1. gas-phase reaction GaMe2Br → GaMe2 + Br: a collision-limit estimate on CCSD(T)//PBE0-D3(BJ) (remark: not checked against measurements) upper bound on log10(k∞/s⁻¹) at 200 °C -27.8, upper bound on log10(k∞/s⁻¹) at 300 °C -20.1, upper bound on log10(k∞/s⁻¹) at 400 °C -14.6
2. the gas-phase reaction Hf(NMe2)3(OSiH3) → Hf(NMe2)3 + OSiH3: a collision-limit estimate on ωB97M-V//PBE0-D3(BJ) (remark: not checked against measurements) upper bound on log10(k∞/s⁻¹) at 200 °C -46.5, upper bound on log10(k∞/s⁻¹) at 300 °C -35.1, upper bound on log10(k∞/s⁻¹) at 400 °C -27.0
3. gas-phase reaction CoCp(CO)(PF3) → CoCp(PF3) + CO: a collision-limit estimate on CCSD(T)//PBE0-D3(BJ) (remark: not checked against measurements) upper bound on log10(k∞/s⁻¹) at 200 °C -1.9, upper bound on log10(k∞/s⁻¹) at 300 °C 1.7, upper bound on log10(k∞/s⁻¹) at 400 °C 4.3
4. the gas-phase reaction CaBr2 → CaBr + Br: a collision-limit estimate on r²SCAN-D4//PBE0-D3(BJ) (remark: not checked against measurements) upper bound on log10(k∞/s⁻¹) at 200 °C -31.4, upper bound on log10(k∞/s⁻¹) at 300 °C -23.0, upper bound on log10(k∞/s⁻¹) at 400 °C -17.2
5. gas-phase reaction PMe2(CF3) → PMe2 + CF3: a collision-limit estimate on CCSD(T)//PBE0-D3(BJ) (remark: not checked against measurements) upper bound on log10(k∞/s⁻¹) at 200 °C -15.6, upper bound on log10(k∞/s⁻¹) at 300 °C -9.5, upper bound on log10(k∞/s⁻¹) at 400 °C -5.3
6. the gas-phase reaction WPhF5 → WF5 + Ph: a collision-limit estimate on CCSD(T)//PBE0-D3(BJ) (remark: not checked against measurements) upper bound on log10(k∞/s⁻¹) at 200 °C -7.0, upper bound on log10(k∞/s⁻¹) at 300 °C -2.3, upper bound on log10(k∞/s⁻¹) at 400 °C 0.9
7. the gas-phase reaction WOF4(OMe2) → WOF4 + Me2O: a collision-limit estimate on ωB97M(2)//PBE0-D3(BJ) (remark: not checked against measurements) upper bound on log10(k∞/s⁻¹) at 200 °C 7.6, upper bound on log10(k∞/s⁻¹) at 300 °C 9.4, upper bound on log10(k∞/s⁻¹) at 400 °C 10.6
8. gas-phase reaction SnCl3(NHEt) → SnCl3 + NHEt: a collision-limit estimate on CCSD(T)//PBE0-D3(BJ) (remark: not checked against measurements) upper bound on log10(k∞/s⁻¹) at 200 °C -11.7, upper bound on log10(k∞/s⁻¹) at 300 °C -6.2, upper bound on log10(k∞/s⁻¹) at 400 °C -2.4
9. gas-phase reaction BiH2(SMe) → BiH2 + SMe: a collision-limit estimate on ωB97M-V//PBE0-D3(BJ) (remark: not checked against measurements) upper bound on log10(k∞/s⁻¹) at 200 °C -4.7, upper bound on log10(k∞/s⁻¹) at 300 °C -0.8, upper bound on log10(k∞/s⁻¹) at 400 °C 1.9
10. gas-phase reaction ScCp2(hmds) → ScCp2 + hmds, hmds: bis(trimethylsilyl)amido: a collision-limit estimate on ωB97M-V//PBE0-D3(BJ) (remark: not checked against measurements) upper bound on log10(k∞/s⁻¹) at 200 °C -23.2, upper bound on log10(k∞/s⁻¹) at 300 °C -15.3, upper bound on log10(k∞/s⁻¹) at 400 °C -9.8
11. gas-phase reaction [Cd(NMe2)2]2 → 2 Cd(NMe2)2: a collision-limit estimate on ωB97M-V//PBE0-D3(BJ) (remark: not checked against measurements) upper bound on log10(k∞/s⁻¹) at 200 °C 4.3, upper bound on log10(k∞/s⁻¹) at 300 °C 7.0, upper bound on log10(k∞/s⁻¹) at 400 °C 8.8
12. gas-phase reaction Sr(dmp)2 → Sr(dmp) + dmp, dmp: 3-dimethylaminopropyl: a collision-limit estimate on PBE0-D3(BJ) (remark: not checked against measurements) upper bound on log10(k∞/s⁻¹) at 200 °C -4.9, upper bound on log10(k∞/s⁻¹) at 300 °C -0.4, upper bound on log10(k∞/s⁻¹) at 400 °C 2.8